Calculated properties

Within DFT-PBEsol, a v<sub>La</sub><sup>0</sup> center in Fe1 La2 O6 Sc1 [P-1] (30-site supercell, all Δμ = 0 relative to the elemental phases) (remark: not the ground state; doubtful) is found to have an E<sub>form</sub> of 7.52 eV.
Within r2SCAN+D3(BJ)-ATM, an In<sub>i</sub><sup>0</sup> center in In2 O6 Sn1 Zn1 [R3] (40-site supercell, all Δμ = 0 relative to the elemental phases) is found to have an E<sub>form</sub> of 5.10 eV.
Within DFT-PBEsol, a neutral Pt vacancy in WMoPt2 [P4/mmm] (32-atom cell, from the pure elements) is found to have an E<sub>form</sub> of 3.06 eV.
Within DFT-PBEsol, an Au<sub>Y</sub><sup>0</sup> center in Au1 In8 Y2 [Cmmm] (33-site supercell, all Δμ = 0 relative to the elemental phases) is found to have an E<sub>form</sub> of 2.02 eV.
A v<sub>Mo</sub><sup>0</sup> center (next to 4 S and 2 Se) in Mo3 S3 Se5 W1 [Cm] (24-site supercell, all Δμ = 0 relative to the elemental phases) was studied in MACE-MPA-0 (machine-learned potential) (remark: doubtful: it includes the strain energy of another functional's geometry), where its E<sub>form</sub> equals 4.46 eV.
Within DFT-PBEsol, a Cd<sub>Pb</sub><sup>0</sup> center in Cd1 Pb2 S3 [P-3m1] (24-site supercell, all Δμ = 0 relative to the elemental phases) is found to have an E<sub>form</sub> of 0.17 eV.
Within DFT (LDA), a v<sub>Cu</sub><sup>0</sup> center (site 1 of 2) in Au1 Cu6 Ga1 [P-6m2] (24-site supercell, all Δμ = 0 relative to the elemental phases) (remark: doubtful: it includes the strain energy of another functional's geometry) is found to have an E<sub>form</sub> of 1.34 eV.
A Fe<sub>Co</sub><sup>0</sup> center (next to 4 B, 3 Co, 5 Fe and 3 Ni) in B4 Co4 Fe3 Ni1 [Cmm2] (36-site supercell, all Δμ = 0 relative to the elemental phases) was studied in DFT-PBEsol, where its E<sub>form</sub> equals -0.11 eV.